DFT results

Mo4S3Se5 (space group P3m1), P3m1 order with 25% unlike pairs by GFN1-xTB (tight binding) (remark: doubtful: it relaxed to a cell whose proportions differ from the given one's by over 8%) → E_rel (reference: P3m1 ordering, 15% unlike pairs) -14.37 meV per atom